Simulation summary

Crystal & Space group & Method & Volume per atom [Å³ per atom] \\
\hline
CaGe$_3$Te$_4$ & R3m & r2SCAN+rVV10 & 29.3 \\